Computed values

Formula; Symmetry; Method; Split-off energy of the valence edge in PBE [eV]; Spin splitting at the valence edge in PBE [meV]; Rashba coefficient of the valence edge in PBE [eV Å]; Share of the valence edge's spins on one axis in PBE [%]; Spin splitting at the conduction edge in PBE [meV]
BiCuHgS3; Pc; PBE with spin-orbit coupling; 0.221; 16; 0.20; 91; 91